{"formula": "Na2CoPt2O6", "sg": "C2/m", "xc": "r2SCAN+U", "total magnetic moment per atom [μB/atom]": 0.27}
{"formula": "HfPu3Tl3S8", "sg": "R-3m", "xc": "r2SCAN+rVV10", "total magnetic moment per atom [μB/atom]": 0.00}
{"formula": "Ca2Mg2NiAs3", "sg": "P63/mmc", "xc": "r2SCAN", "total magnetic moment per atom [μB/atom]": 0.06}
{"formula": "TiCrRb2S4", "sg": "Fddd", "xc": "r2SCAN+rVV10", "total magnetic moment per atom [μB/atom]": 0.50}
{"formula": "NpBa2K3O6", "sg": "C2/m", "xc": "r2SCAN+U", "total magnetic moment per atom [μB/atom]": 0.17}
{"formula": "NpTl3Sb2Te6", "sg": "C2/m", "xc": "r2SCAN+rVV10", "total magnetic moment per atom [μB/atom]": 0.00}
{"formula": "ScYGdSbO7", "sg": "Imma", "xc": "r2SCAN", "total magnetic moment per atom [μB/atom]": 0.00}
{"formula": "NaMnGeF5", "sg": "C2/c", "xc": "r2SCAN+U", "total magnetic moment per atom [μB/atom]": 0.00}
{"formula": "Cr3GaNa4O8", "sg": "R-3m", "xc": "r2SCAN+U", "total magnetic moment per atom [μB/atom]": 0.00}
{"formula": "Ca2Co3Ir2B4", "sg": "Fmmm", "xc": "r2SCAN", "total magnetic moment per atom [μB/atom]": 0.00}
{"formula": "FeNaAs", "sg": "P4/nmm", "xc": "r2SCAN", "total magnetic moment per atom [μB/atom]": 0.00}
{"formula": "BiAl2Sr6", "sg": "Immm", "xc": "r2SCAN", "total magnetic moment per atom [μB/atom]": 0.12}
{"formula": "VSnCs2Br6", "sg": "Fm-3m", "xc": "r2SCAN+U+rVV10", "total magnetic moment per atom [μB/atom]": 0.00}
{"formula": "Np6PuN12", "sg": "R-3", "xc": "r2SCAN", "total magnetic moment per atom [μB/atom]": 0.74}
{"formula": "Ta3Ti", "sg": "Fm-3m", "xc": "r2SCAN", "total magnetic moment per atom [μB/atom]": 0.29}
{"formula": "Hf3Gd4O12", "sg": "P-1", "xc": "r2SCAN", "total magnetic moment per atom [μB/atom]": 0.00}
{"formula": "Ba4P", "sg": "Fdd2", "xc": "r2SCAN+rVV10", "total magnetic moment per atom [μB/atom]": 0.18}
{"formula": "V3CrS6", "sg": "P6322", "xc": "r2SCAN", "total magnetic moment per atom [μB/atom]": 0.30}
{"formula": "Gd3Ni8Sn4", "sg": "P63mc", "xc": "r2SCAN", "total magnetic moment per atom [μB/atom]": 1.57}
{"formula": "BiMnIrO6", "sg": "P42nm", "xc": "r2SCAN+U", "total magnetic moment per atom [μB/atom]": 0.00}
{"formula": "FeNiSe4", "sg": "P21/c", "xc": "r2SCAN", "total magnetic moment per atom [μB/atom]": 0.00}
{"formula": "Ir2Rh5Ni5", "sg": "C2/m", "xc": "r2SCAN", "total magnetic moment per atom [μB/atom]": 0.48}
{"formula": "GaSr2GeSe5", "sg": "Cmc21", "xc": "r2SCAN+rVV10", "total magnetic moment per atom [μB/atom]": 0.03}
{"formula": "MnH2F6", "sg": "C2/c", "xc": "r2SCAN+U+rVV10", "total magnetic moment per atom [μB/atom]": 0.33}
{"formula": "V2Ni3Pt", "sg": "Pmm2", "xc": "r2SCAN", "total magnetic moment per atom [μB/atom]": 0.00}
{"formula": "FeCu2Al4", "sg": "I4/mmm", "xc": "r2SCAN", "total magnetic moment per atom [μB/atom]": 0.00}
{"formula": "Fe8TiY3", "sg": "R3m", "xc": "r2SCAN", "total magnetic moment per atom [μB/atom]": 1.16}
{"formula": "NpBaCs2F8", "sg": "I-4m2", "xc": "r2SCAN", "total magnetic moment per atom [μB/atom]": 0.25}
{"formula": "CaMnP2", "sg": "Pnma", "xc": "r2SCAN", "total magnetic moment per atom [μB/atom]": 0.00}
{"formula": "Au2IrLa6", "sg": "P21/c", "xc": "r2SCAN", "total magnetic moment per atom [μB/atom]": 0.05}
{"formula": "CoMn2Hf3", "sg": "Pmmm", "xc": "r2SCAN", "total magnetic moment per atom [μB/atom]": 0.34}
{"formula": "CoNiSrF6", "sg": "P-31c", "xc": "r2SCAN+U", "total magnetic moment per atom [μB/atom]": 0.56}